Simulation summary

At the rVV10 level, MnTaSe$_{3}$ [P2$_{1}$/m, #11] (at 4 GPa) shows a net magnetic moment of 0.00 μB/atom. According to DFT-PBEsol, Hf$_{5}$Mn$_{4}$Cu [P4/mmm, #123] has a net magnetic moment of 0.19 μB/atom.